Simulation summary

When SiH2Cl adsorbed on Si-terminated tetragonal MoSi2(112) precovered with 4.0 N(CH3)2 per nm² (1.24 nm² cell) is calculated with optB88-vdW//rev-vdW-DF2 (remark: the same calculation in rev-vdW-DF2 missed its lab check on clean surfaces; an adsorbed state may be short-lived), the E$_{ads}$ − E$_{ads}$(clean surface), positive if weaker is 0.41 eV.

We ran optB88-vdW//rev-vdW-DF2 on adsorbed MoOCl$_4$ on Mo(110) with preadsorbed NH at 10.7 per nm² (in-plane cell area 1.12 nm²) (remark: the same calculation in rev-vdW-DF2 missed its lab check on clean surfaces; the layer rearranges into a higher form than its reference, and a lower one may exist; an adsorbed state may be short-lived; it may split as it lands) and found that its E$_{ads}$ − E$_{ads}$(clean surface), positive if weaker is 2.54 eV.

When Ni(iPr-amd)2 adsorbed on Ni/Si-terminated NiSi(111) precovered with 2.6 H per nm² (1.54 nm² cell, iPr-amd: N,N'-diisopropylacetamidinate) is calculated with r2SCAN+rVV10//rev-vdW-DF2 (remark: the same calculation in rev-vdW-DF2 missed its lab check on clean surfaces; the surface itself rearranges; the layer rearranges into a higher form than its reference, and a lower one may exist; it binds differently on the clean surface), the E$_{ads}$ − E$_{ads}$(clean surface), positive if weaker is 0.75 eV.

We ran rev-vdW-DF2 on Rh(acac)3 adsorbed on Rh(111) precovered with 15.9 Si per nm² (1.57 nm² cell, acac: acetylacetonate) (remark: this method missed its lab check on clean surfaces; it binds differently on the clean surface) and found that its E$_{ads}$ − E$_{ads}$(clean surface), positive if weaker is 1.79 eV.

When N$_2$H$_4$ adsorbed on the MeCp-precovered Ir(111) surface (1.9 MeCp/nm²) (in-plane cell area 1.61 nm²) is calculated with r2SCAN+rVV10//rev-vdW-DF2 (remark: the same calculation in rev-vdW-DF2 missed its lab check on clean surfaces; the clean surface's cell may differ in width), the E$_{ads}$ − E$_{ads}$(clean surface), positive if weaker is 0.54 eV.

We ran optB88-vdW//rev-vdW-DF2 on Ta((CH3)3CN)(N(CH3)2)3 adsorbed on Al-terminated Al3Ta(110) precovered with 15.1 H per nm² (in-plane cell area 1.86 nm²) (remark: the same calculation in rev-vdW-DF2 missed its lab check on clean surfaces; it binds differently on the clean surface) and found that its E$_{ads}$ − E$_{ads}$(clean surface), positive if weaker is 1.35 eV.

We ran optB88-vdW//rev-vdW-DF2 on chd adsorbed on Ru(0001) precovered with 2.9 tmm per nm² (1.02 nm² cell, chd: 1,3-cyclohexadiene, tmm: trimethylenemethane) (remark: the same calculation in rev-vdW-DF2 missed its lab check on clean surfaces; it binds differently on the clean surface) and found that its E$_{ads}$ − E$_{ads}$(clean surface), positive if weaker is 1.74 eV.

When AlH3(N(CH3)3) adsorbed on Al/Ni-terminated NiAl(110) precovered with 1.8 (Cp) per nm² (in-plane cell area 1.64 nm²) is calculated with r2SCAN+rVV10//rev-vdW-DF2 (remark: the same calculation in rev-vdW-DF2 missed its lab check on clean surfaces; the clean surface's cell may differ in width), the E$_{ads}$ − E$_{ads}$(clean surface), positive if weaker is 0.14 eV.

We ran optB88-vdW//rev-vdW-DF2 on Ti(N(CH3)2)4 adsorbed on Si-terminated C54-TiSi2(111) precovered with 8.8 Si per nm² (in-plane cell area 1.82 nm²) (remark: the same calculation in rev-vdW-DF2 missed its lab check on clean surfaces; the search may have missed a lower arrangement of the layer; it binds differently on the clean surface) and found that its E$_{ads}$ − E$_{ads}$(clean surface), positive if weaker is 0.18 eV.

When HCl adsorbed on Co/Si-terminated CoSi(100) precovered with 16.2 Si per nm² (1.17 nm² cell) is calculated with rev-vdW-DF2 (remark: this method missed its lab check on clean surfaces; the surface itself rearranges; the layer rearranges into a lower form than its reference; the layer is metastable; it binds differently on the clean surface), the E$_{ads}$ − E$_{ads}$(clean surface), positive if weaker is -0.23 eV.

When SiH3N(CH3)2 adsorbed on Si-terminated IrSi(011) (axes b < a < c) precovered with 3.8 PF3 per nm² (in-plane cell area 1.57 nm²) is calculated with r2SCAN+rVV10//rev-vdW-DF2 (remark: the same calculation in rev-vdW-DF2 missed its lab check on clean surfaces; a pose with a barely broken bond is lower; an adsorbed state may be short-lived; it may split as it lands), the E$_{ads}$ − E$_{ads}$(clean surface), positive if weaker is 0.83 eV.

When Cu(acac)2 adsorbed on Al-terminated θ-CuAl2(001) precovered with 5.5 CH3 per nm² (1.83 nm² cell, acac: acetylacetonate) is calculated with optB88-vdW//rev-vdW-DF2 (remark: the same calculation in rev-vdW-DF2 missed its lab check on clean surfaces; a bond is so stretched that an adsorbate may be little more than its pieces; the layer rearranges into a higher form than its reference, and a lower one may exist; it may split as it lands), the E$_{ads}$ − E$_{ads}$(clean surface), positive if weaker is 1.00 eV.